Simulation summary

GGA-PBEsol gives B2 MoW (space group Pm-3m) a theoretical E_gap of 0.00 eV. Experiment gives HgSe (F-43m) at ambient pressure a band gap of 0.0 eV (zero-gap material). PBE+D4 gives zinc-blende HgSe (space group F-43m) (at 4 GPa) a theoretical E_gap of 0.00 eV. GGA-PBEsol predicts that Hg₂MgTe₃ (space group I-4m2, #119) (same cell size and shape as MgCd₂Te₃) (remark: doubtful: the gap is so narrow that the bands may be crossed or inverted) has a theoretical E_gap of 0.13 eV. HSE06@PBE gives MgTe₃Zn₂ (space group I-4m2, #119) a theoretical E_gap of 2.39 eV.